Calculated properties

SiH3 adsorbed on the amorphous SiO2 surface carrying 4.1 OH per square nanometre, molecular adsorption, coverage 0.69 nm⁻² / r²SCAN+rVV10 (remark: one small patch, and a learned potential made the glass; the surface is metastable, as it has a lower form) / shortest nonbonded Si···H distance between adsorbate Si and surface H 2.56 Å / largest Si-H bond length change, adsorbed minus free molecule -0.007 Å